With Vashishta (force field), we obtain for β-cristobalite SiO2 (I-42d) (+2% biaxial strain in the (001) plane, other dimensions held) a strain-induced change in total energy of 1.848 meV/atom and a mean biaxial stress (tension positive) of 0.983 GPa.
With MACE-MPA-0 (machine-learned potential), we obtain for AlB2-type tantalum diboride (+3.6% [1-100]/[0001] shear strain) a strain-induced change in total energy of 10.72 meV/atom and a shear stress component of 10.31 GPa.